Within HSE06 hybrid DFT, a vacancy of Si next to interstitial Li in diamond cubic Si (space group Fd-3m) (in its lowest form at each charge) (remark: the spin is unsure) is found to have a lowest principal value of the force dipole tensor at defect charge q = +1, Fermi level at the top of the valence band (positive when it dilates the crystal) of -4.2 eV, an intermediate principal double-force moment of the defect (elastic dipole, positive = expansive), charge +1, Fermi level at the top of the valence band of 6.9 eV and a highest elastic dipole principal value for the defect with charge +1, Fermi level at the top of the valence band (expansion positive) of 6.9 eV.
Within r2SCAN meta-GGA, a complex of nitrogen-site sulfur and aluminum-site gallium in wurtzite aluminum nitride (space group P6₃mc) (ground-state configuration in each charge state) (remark: not checked against measurements) is found to have a lowest principal value of the force dipole tensor at defect charge q = -1, Fermi level at the top of the valence band (positive when it dilates the crystal) of 23.6 eV, an intermediate principal double-force moment of the defect (elastic dipole, positive = expansive), charge -1, Fermi level at the top of the valence band of 27.4 eV and a highest elastic dipole principal value for the defect with charge -1, Fermi level at the top of the valence band (expansion positive) of 28.2 eV.
A complex of silicon-site phosphorus and silicon-site boron in sinoite (disilicon dinitride oxide) (ground-state configuration in each charge state) was studied in HSE06 hybrid DFT (remark: the supercell may bias an open shell's anisotropy; not checked against measurements), where its lowest principal value of the force dipole tensor at defect charge q = +1, Fermi level at the top of the valence band (positive when it dilates the crystal) equals -19.6 eV, its intermediate principal double-force moment of the defect (elastic dipole, positive = expansive), charge +1, Fermi level at the top of the valence band equals -14.5 eV and its highest elastic dipole principal value for the defect with charge +1, Fermi level at the top of the valence band (expansion positive) equals -12.7 eV.
The carbon interstitial in cubic boron arsenide (in the energetically most favorable arrangement on its migration route) was studied in DFT (PBEsol) (remark: not checked against measurements), where its lowest principal elastic dipole moment at charge 0 (positive sign: defect expands the lattice) equals -2.3 eV, its intermediate principal elastic dipole component, charge 0 (sign convention: positive = expansive) equals 8.5 eV and its largest principal value of the elastic dipole tensor in charge state 0 (positive for lattice expansion) equals 25.1 eV.
A complex of hafnium-site scandium and oxygen-site nitrogen in ordered Hf₀.₅Zr₀.₅O₂ (space group Pc) (ordered alloy, lowest-energy configuration for each charge state) was studied in r2SCAN meta-GGA (remark: not checked against measurements), where its lowest principal elastic dipole moment at charge 0 (positive sign: defect expands the lattice) equals -1.6 eV, its intermediate principal elastic dipole component, charge 0 (sign convention: positive = expansive) equals 9.4 eV and its largest principal value of the elastic dipole tensor in charge state 0 (positive for lattice expansion) equals 10.9 eV.
The silver interstitial in α-aluminium oxide (space group R-3c) (ground-state configuration in each charge state) was studied in r2SCAN meta-GGA (remark: the same atoms are lower as another defect; not checked against measurements), where its lowest principal value of the force dipole tensor at defect charge q = +1, Fermi level at the top of the valence band (positive when it dilates the crystal) equals 24.0 eV, its intermediate principal double-force moment of the defect (elastic dipole, positive = expansive), charge +1, Fermi level at the top of the valence band equals 24.0 eV and its highest elastic dipole principal value for the defect with charge +1, Fermi level at the top of the valence band (expansion positive) equals 41.2 eV.
A complex of a lanthanum vacancy and lanthanum-site scandium in hexagonal lanthanum(III) oxide (in the energetically most favorable arrangement on its migration route) was studied in r2SCAN meta-GGA (remark: a rival form or path lies close; not checked against measurements), where its lowest principal value of the force dipole tensor at defect charge q = -3, Fermi level at the top of the valence band (positive when it dilates the crystal) equals -1.8 eV, its intermediate principal double-force moment of the defect (elastic dipole, positive = expansive), charge -3, Fermi level at the top of the valence band equals 1.7 eV and its highest elastic dipole principal value for the defect with charge -3, Fermi level at the top of the valence band (expansion positive) equals 3.1 eV.
A complex of a substitutional sulfur atom and a substitutional boron atom in cubic diamond (carbon) (ground-state configuration in each charge state) was studied in DD-r²SCAN, where its lowest principal value of the force dipole tensor at defect charge q = +1, Fermi level at the top of the valence band (positive when it dilates the crystal) equals 24.7 eV, its intermediate principal double-force moment of the defect (elastic dipole, positive = expansive), charge +1, Fermi level at the top of the valence band equals 26.5 eV and its highest elastic dipole principal value for the defect with charge +1, Fermi level at the top of the valence band (expansion positive) equals 26.5 eV.
Within DD-r²SCAN, a complex of a tellurium vacancy and a tellurium vacancy in zinc-blende ZnTe (ground-state configuration in each charge state) (remark: not checked against measurements) is found to have a lowest principal value of the force dipole tensor at defect charge q = +2, Fermi level at the top of the valence band (positive when it dilates the crystal) of 3.7 eV, an intermediate principal double-force moment of the defect (elastic dipole, positive = expansive), charge +2, Fermi level at the top of the valence band of 7.4 eV and a highest elastic dipole principal value for the defect with charge +2, Fermi level at the top of the valence band (expansion positive) of 8.6 eV.
The gold interstitial in rutile germanium oxide (in the energetically most favorable arrangement on its migration route) was studied in r2SCAN meta-GGA (remark: not checked against measurements), where its lowest principal value of the force dipole tensor at defect charge q = +1, Fermi level at the top of the valence band (positive when it dilates the crystal) equals 32.5 eV, its intermediate principal double-force moment of the defect (elastic dipole, positive = expansive), charge +1, Fermi level at the top of the valence band equals 41.2 eV and its highest elastic dipole principal value for the defect with charge +1, Fermi level at the top of the valence band (expansion positive) equals 42.6 eV.
Within HSEsol, lanthanum-site calcium in rhombohedral lanthanum aluminum oxide (ground-state configuration in each charge state) (remark: rough, as the host's stress is far from linear; not checked against measurements) is found to have a lowest principal value of the force dipole tensor at defect charge q = -1, Fermi level at the top of the valence band (positive when it dilates the crystal) of -2.6 eV, an intermediate principal double-force moment of the defect (elastic dipole, positive = expansive), charge -1, Fermi level at the top of the valence band of -2.6 eV and a highest elastic dipole principal value for the defect with charge -1, Fermi level at the top of the valence band (expansion positive) of -2.0 eV.
N on O's site next to Zn on Ga's site in β-Ga2O3 (space group C2/m) (in its lowest form at each charge) was studied in HSE06 hybrid DFT (remark: not checked against measurements), where its lowest principal elastic dipole moment at charge 0 (positive sign: defect expands the lattice) equals -3.3 eV, its intermediate principal elastic dipole component, charge 0 (sign convention: positive = expansive) equals 7.5 eV and its largest principal value of the elastic dipole tensor in charge state 0 (positive for lattice expansion) equals 12.4 eV.